Calculated properties

* strained hBN:C [ε = (+1, 0)%, C_B at (0,0), (1,0), (1,1), (2,1) and C_N at (-1,0), (0,-1), (0,0), (1,1)]: ΔSCF with r2SCAN triplet above the ground state 0.725 eV